In substituting for Zn (9-fold site) in Pt2Zn3Sn2 (space group P63/mmc) (1 in 18) was studied in rMS-RPBEl, where its density of states within about 0.4 eV of the Fermi level equals 0.263 states/eV per atom.
The point defect v<sub>As</sub> (q = 0) in Al<sub>5</sub>PAsSb<sub>3</sub> (space group R3m) (40-atom supercell, referenced to the pure elements) was studied in DFT (r2SCAN), where its defect formation energy equals 4.20 eV.
Pb substituting for Ag in AgNiTe2 (space group R-3m) (1 in 7) was studied in DFT (r2SCAN), where its lattice constant a equals 3.840 Å, its lattice constant c equals 20.91 Å, its mean distance from the doped site to its 6 nearest neighbours equals 3.105 Å and its change in volume per atom equals 2.615 %.
Within DFT (r2SCAN), the point defect Al<sub>B</sub> in CsB<sub>3</sub>H<sub>3</sub> (space group Fm-3m) (sublattice concentration 1/24) is found to have a mean distance from the doped site to its nearest neighbour of 1.584 Å and a change in volume per atom of 2.440 %.